DFT results

DFT (PBEsol) run on AuCuSn8 [C222] (remark: doubtful: the k-mesh, or the interpolation on it, may be too coarse) finished: volume = 24.1 Å³/atom
DFT (PBE) run on trigonal In3GaSe2S2 [P3m1] finished: theoretical band gap = 0.57 eV
PBE+D3(BJ) run on tetragonal Al4PAs3 [I-42m] finished: theoretical band gap = 1.44 eV
PET-OMAD-S+D3(BJ) (machine-learned potential) run on monoclinic HfTi3O8 [P2], biaxially strained by +2% in the (001) plane finished: energy relative to the unstrained cell = 8.529 meV/atom, mean in-plane stress, positive in tension = 6.332 GPa
DFT (PBEsol) run on tetragonal Mg5SeTe4 [I-4] finished: hole mass (harmonic mean over directions) = 0.439 m_e
hybrid DFT (HSE06) run on SnAs2Se4, sheet (remark: doubtful: the step to a band edge, which was taken from another method's bands, may not hold here) finished: theoretical band gap = 0.40 eV
r2SCAN+rVV10 run on trigonal Ge2VBiS5 [P3m1], under 3 GPa pressure finished: magnetic moment = 0.22 μB/atom
DFT (PBEsol) run on rhombohedral CdInAlO4 [R3m], biaxially strained by +0.75% in the (0001) plane finished: electron effective mass = 0.21 m_e
DFT (PBEsol) run on β-tin silicon [I41/amd], +2% biaxial strain in (001), no Poisson relaxation finished: lowest optical phonon at the zone centre (negative if imaginary) = 120.6 cm⁻¹
DFT (r2SCAN) run on orthorhombic PZT 50/50 (Pb2ZrTiO6) [Pmm2] (remark: without LO-TO splitting) finished: highest zone-center phonon = 729 cm-1
rev-vdW-DF2 run on rhombohedral Co4GeSi3 [R3], shear strain of +1.2% between the [0001] and [11-20] directions finished: energy relative to the unstrained cell = 0.497 meV/atom, shear stress = 1.184 GPa
PBE+D3(BJ) run on trigonal V2Sn2S7Se [P3m1], uniaxial strain ∥ [11-20]: +2%, transverse dimensions constant finished: largest spin moment on one atom = 1.133 μB, energy relative to the unstrained cell = 2.606 meV/atom, uniaxial stress, positive in tension = 2.015 GPa